DFT results

TaWCN [P-6m2] by DFT (r2SCAN) → density of states N(E) averaged over approximately EF ± 0.4 eV 0.169 states/eV per atom
intermetallic Pt2CuAl [P4/mmm, tetragonal], substitutional Cd on the Al site (Cd_Al), sublattice concentration 1/8 by r2SCAN+rVV10 → density of states N(E) averaged over approximately EF ± 0.4 eV 0.223 states/eV per atom
intermetallic Co5Ag3 [Cmmm, orthorhombic] by hybrid DFT (HSE06) (remark: doubtful: the cells may be in different spin or electronic states, so their differences needn't come from the stated change) → density of states N(E) averaged over approximately EF ± 0.4 eV 0.242 states/eV per atom, spin polarization P close to the Fermi level -14.42 %
intermetallic Ta4Al3 [P6/mmm, hexagonal], substitutional Hf on the Ta site (Hf_Ta) (8-fold site), sublattice concentration 1/16 by mBEEF → density of states N(E) averaged over approximately EF ± 0.4 eV 0.724 states/eV per atom